First-principles data

r²SCAN+rVV10 run on monoclinic KAlGeSe3 in P21/m finished: Al quadrupolar coupling magnitude = 0.985 MHz, highest nuclear quadrupole resonance frequency of aluminum = 0.279 MHz, EFG tensor eigenvalue Vzz for Ge = -7.85 ×10²¹ V/m², EFG asymmetry parameter η at the Ge site = 0.21, Ge quadrupolar coupling magnitude = 37.2 MHz, highest nuclear quadrupole resonance frequency of germanium = 6.18 MHz